Task: estimate the HSE06+D3(BJ) result for SrMnAs in P4/nmm (remark: not the ground state; doubtful: it relaxed to a cell whose proportions differ from the given one's by over 8%).
Answer: lowest zone-center optical phonon frequency (negative if imaginary) 92.70 cm^-1

Task: estimate the PET-MAD-S 1.6+D3(BJ) (machine-learned potential) result for Cd2MgCaSe4 (cadmium magnesium calcium selenide) in P2/m.
Answer: K0 65 GPa

Q: What does GGA-PBEsol give for Zr2PtH2 (zirconium platinum hydride) in I4/mmm?
A: The in-plane ρλ product is 7.756 10⁻¹⁶ Ω m², the ρ0λ along c is 9.699 10⁻¹⁶ Ω m², the Poisson's ratio (Hill) is 0.392, the vL (polycrystal) is 4.567 km s⁻¹, the transverse sound velocity vt of the polycrystalline aggregate is 1.923 km s⁻¹ and the Debye characteristic temperature from elastic data is 277.8 K.

Q: What does LDA give for RbYTe2 in P63/mmc?
A: The formation energy per atom is -1.4 eV per atom.